harmonic transition-state theory on r²SCAN+rVV10//rev-vdW-DF2 gives SiF2I* dissociation to SiF2* and I* on Mo/Si-terminated t-MoSi2(110) (remark: the same calculation in rev-vdW-DF2 missed its lab check on barriers; no saddle, and the path may rise further) a lg(k_fwd/s⁻¹) at 200 °C of 11.5, a lg(k_fwd/s⁻¹) at 300 °C of 11.9, a lg(k_fwd/s⁻¹) at 400 °C of 12.1 and a log10(k_rev/s⁻¹) at 300 °C, per site at unit coverages of 13.1. hybrid DFT (HSE06) gives the cadmium-indium pair (Cd_Ga–In_Ga) in alpha-gallium mononitride (charge +1, spin 1, about C1 symmetry, nucleus: Ga with 4 N at 1.94 Å, 3.9 Å from the atom with the most spin) (remark: the isotropic part lacks core polarization) a gallium-69 hyperfine parameter along the principal axis of weakest coupling of -44.9 MHz, a ⁶⁹Ga A-tensor eigenvalue of intermediate magnitude of -48.3 MHz and a ⁶⁹Ga principal hyperfine coupling constant (largest in magnitude) of -49.0 MHz. r²SCAN ΔSCF gives an In atom (with a share of the trapped electrons; neighbours O at 2.08, 2.11, 2.14 and 2.30 Å; nearest metal In at 2.86 Å; 1.54 Å from the defect) at an O vacancy (charge 0; the missing O was bonded to 4 In; nearest metals In at 1.5 Å, In at 1.9 Å, In at 2.4 Å, In at 2.6 Å and In at 3.7 Å) in amorphous mixed oxide of indium, gallium and zinc in the atomic proportions 10:1:1 (remark: not checked against measurements; a learned potential made the glass; includes a lasting rearrangement of the glass) an In 3d XPS binding energy shift vs. the mean over In atoms in the defect-free film of -0.27 eV. DFT (PBEsol) gives the band of the Ge-S stretch of S bonded to Ge and Mo (one mode per cell) at the reacting site after the step S-H* + MoO2Cl2 → S-MoO2Cl* + HCl on Ge(100)-(2×1), with one SH and one H on each dimer, and every SH on the same side of the row (1.3 nm² cell) (remark: not checked against measurements; the product may have lower forms) an IR intensity per cell with the field normal to the surface of 2.6 km/mol. r²SCAN+rVV10 predicts that the reaction O-AlH2(NMe3)* + O3 → O-AlH(NMe3)(OOOH)* (oxidant's insertion; following O-H* + AlH3(NMe3) → O-AlH2(NMe3)* + H2; the grafted Al is bonded to one O of the surface) on OH-terminated α-cristobalite SiO2(101), 4.9 single SiOH/nm² (1.63 nm² surface cell) (remark: not checked against measurements) has an adsorption energy before reaction (negative if bound) of -0.34 eV, a reaction energy ΔE, separated reactants → product of -4.27 eV and a reaction energy at the most stable site found, from separated reactants to product of -4.37 eV. r²SCAN with a full core hole gives an O atom (of a hydroxyl; neighbours Ga at 1.90 Å (which has 4 O), Ga at 1.95 Å (5 O); H at 0.967 Å; 0.97 Å from the defect) at interstitial H (charge +1; as a hydroxyl; nearest metals Ga at 2.4 Å, Ga at 2.5 Å, Zn at 2.9 Å, In at 3.1 Å and Ga at 3.2 Å) in amorphous mixed oxide of indium, gallium and zinc in the atomic proportions 1:2:1 (remark: such values missed their lab check; a learned potential made the glass) an O K-edge absorption onset shift relative to the same atom without the defect of 1.55 eV and an O K-edge XAS centroid shift vs. the same atom in the defect-free structure of 1.06 eV. RPBE ΔSCF on r²SCAN+rVV10 geometries gives a C atom (in C2H5; bonded to 2 H and C, and to Pd of the surface; one of 2 alike) of reacted GaEt3 (split into C2H5Ga (on Pd) and 2 × C2H5 (on Pd)) on bare Pd(111) surface (adsorption density 0.95 nm⁻²) (remark: its lab check passed, but had no case like this; other products may be lower) an EB(C 1s) (EF = 0, calibrated to one experimental line) of 283.23 eV. HISS gives carbon replacing oxygen in baddeleyite (zirconium(IV) oxide) (on O bonded to 4 Zr at 2.21 Å on average, magnetization 1 μB per cell at charge +1 and 0 μB per cell at charge 0, not the lowest-energy form at charge +1) (remark: one charge is never the lowest (negative U); such values missed their lab check) an Eem for electron capture at q = +1 (vertical, if radiative) of 1.38 eV and a vertical photoionization energy for electron emission from charge state 0 of 3.85 eV.